At the HSE06 level, Al3 Sn1 Zn2 [P4/mmm] shows a lowest zone-centre optic mode frequency (negative when imaginary) of -55.79 1/cm.
According to PBEsol, sodalite-type Mg4P6N12S has a lowest zone-centre optic mode frequency (negative when imaginary) of 164.7 1/cm.
According to PBEsol, Al5 As1 N2 P2 [I-4m2] (at 3 GPa) (remark: without LO-TO splitting) has a maximum zone-center phonon frequency (no LO-TO splitting) of 633 1/cm.
According to PBEsol, Cu1 Nb1 [P4/mmm] has a bulk elastic modulus of 184 GPa.
At the MACE-MPA-0 (machine-learned potential) level, O3 Ru1 Sr1 [I4/mcm] (+2% uniaxial deformation along [001], cell otherwise fixed) (remark: without LO-TO splitting) shows a maximum zone-center phonon frequency (no LO-TO splitting) of 565 1/cm.
According to HSE06, Fe1 Nb2 [P-3m1] (remark: doubtful: a missing or small moment may come from starting with too little spin, or none) has an average DOS within approximately ±0.2 eV of the Fermi level of 0.352 states/eV per atom.
At the PBEsol level, Cd2 O4 Si1 [C2/m] shows a cell volume per atom of 10.8 Å^3/atom.
At the MS1 level, Co1 Ge1 [Pnma] shows an average DOS within approximately ±0.4 eV of the Fermi level of 0.615 states/eV per atom.
According to HSE06, In2 Pt3 W1 [P4/mmm] has a cell volume per atom of 16.7 Å^3/atom.
At the HSE06 level, F6 Hg1 Rb2 Zn1 [Fm-3m] shows a calculated band-gap energy of 3.68 eV.
According to MACE-MPA-0 (machine-learned potential), Mn1 Ni5 [Cmmm] has a bulk elastic modulus of 184 GPa.
At the PET-OMAD-S (machine-learned potential) level, Al4 Cu1 [I4/mmm] (remark: without LO-TO splitting) shows a maximum zone-center phonon frequency (no LO-TO splitting) of 290 1/cm.
At the PET-OMat-S (machine-learned potential) level, Ba2 S3 [P-1] shows a cell volume per atom of 30.8 Å^3/atom.
At the r2SCAN+rVV10 level, Ag2 Co3 Pt1 Sc2 [Fmmm] shows an enthalpy of formation of -0.17 eV per atom.
At the r2SCAN level, ScZrSnC [P-6m2] shows a resistivity ρ at 300 K of 22.2 micro-ohm cm.
As measured, SrF2 (Fm-3m) has a density of 4.24 g/cm³ (293 K). According to r2SCAN, SrF2 [Pnma] has a theoretical density of 4.725 g/cm3, a mean NN distance of 2.467 Å, a unit cell dimension a of 6.285 Å, a unit-cell parameter b of 3.780 Å, a c-axis length of 7.432 Å and an average distance from the Sr site to its 7 nearest neighbors of 2.504 Å.
At the r2SCAN level, Cd2 Ir1 Sr1 [Cm] shows a cell volume per atom of 25.6 Å^3/atom.
At the revTPSS level, Al1 Au1 Fe1 Ta1 [F-43m] (remark: not the ground state) shows an average DOS within approximately ±0.2 eV of the Fermi level of 0.521 states/eV per atom, an average Fermi velocity of 4.442 10⁵ m/s, a near-E_F spin polarization of -39.09 % and a largest single-site spin moment (m_max) of 1.777 Bohr magnetons.
According to PBEsol, K1 Na2 O4 P1 [I-42m] has a modulus of rigidity (Hill average) of 23.72 GPa, a Hill-averaged Young's modulus of 61.27 GPa, an elastic constant C11 of 111.6 GPa, an elastic constant C12 of 22.17 GPa and an elastic constant C13 of 38.10 GPa.
According to HSE06, Na2GeN2 [I4/mmm] has a cell volume per atom of 16.5 Å^3/atom.
According to r2SCAN, LaNiPtGa [R3m] has a lowest zone-centre optic mode frequency (negative when imaginary) of 79.52 1/cm.
According to HSE06, TiGe3O8 [C2/m] has a calculated lowest direct band-gap energy E_dir of 3.796 eV.
At the HSE12s+SOC level, O1 Ta6 [C2/m] (-2.4% biaxial strain parallel to (001)) shows a cell volume per atom of 15.8 Å^3/atom.
According to PBEsol, Cl2 Cs2 F4 Ti1 [C2/m] (+1.6% biaxial strain parallel to (001)) has a longest center-to-vertex distance in the F coordination polyhedron of 1.855 Å and an out-of-plane strain ε_⊥ for the (001) orientation of -1.684 %.
According to HSE06, Co1 Mn1 [Pmma] (at 8 GPa) has an average DOS within approximately ±0.2 eV of the Fermi level of 0.418 states/eV per atom and an average Fermi velocity of 5.854 10⁵ m/s.
At the HSE06 level, F8 In1 Ni2 [C2/m] (remark: not the ground state) shows a calculated band-gap energy of 0.00 eV.
At the PET-OMAD-S (machine-learned potential) level, zinc-blende SiGe (at 3 GPa) shows a modulus of rigidity (Hill average) of 46.62 GPa, a Hill-averaged Young's modulus of 119.3 GPa, an elastic constant C11 of 133.6 GPa, an elastic constant C12 of 68.33 GPa, an elastic constant C44 of 59.22 GPa and a Poisson's ratio (Voigt–Reuss–Hill average) of 0.279.
According to PBEsol, Fe7 N2 Ni1 [I4/mmm] has a bulk elastic modulus of 178 GPa.
At the HSE06 level, Mo1 Si4 V1 [C2/m] shows a Debye temperature from elastic constants of 759.9 K.
According to SOGGA11, Ba2CuAgGe6 [Amm2] has an average DOS within approximately ±0.4 eV of the Fermi level of 0.284 states/eV per atom.
At the MS0 level, Mg3 O5 Zn2 [R-3m] shows an enthalpy of formation of -2.30 eV per atom.
According to MACE-MPA-0 (machine-learned potential), Cr3 Ti1 [Immm] (remark: without LO-TO splitting) has a maximum zone-center phonon frequency (no LO-TO splitting) of 246 1/cm.